Calculations on the (11-20) surface of Th2N2S (space group P-3m1) (4.0 Å film) with HSE06 yield a mean distance to the nearest neighbour of 2.325 Å, a distance between the film's outermost nuclei of 1.996 Å and a shortest distance between two atoms of 2.177 Å.
Calculations on the MgPb$_{4}$S$_{2}$Se$_{3}$(11-20) surface (space group R3m, No. 160) (d$_{slab}$ = 8.3 Å) with HSE06 (remark: doubtful: the cells may differ in a second way, such as a distortion that only some of them made, so their differences needn't come from the stated change) yield a mean distance to the nearest neighbour of 2.699 Å, a distance between the film's outermost nuclei of 6.688 Å and a shortest distance between two atoms of 2.463 Å.
With r2SCAN, we obtain for the Au$_{2}$Zn$_{2}$In(100) surface (space group P4/mbm, No. 127) (d$_{slab}$ = 3.9 Å) a mean distance to the nearest neighbour of 2.726 Å, a distance between the film's outermost nuclei of 2.258 Å and a shortest distance between two atoms of 2.686 Å.
Calculations on the Fr$_{2}$Ni$_{3}$S$_{4}$(110) surface (space group Fmmm, No. 69) (d$_{slab}$ = 7.6 Å) with r2SCAN yield a mean distance to the nearest neighbour of 2.469 Å, a distance between the film's outermost nuclei of 6.467 Å and a shortest distance between two atoms of 2.075 Å.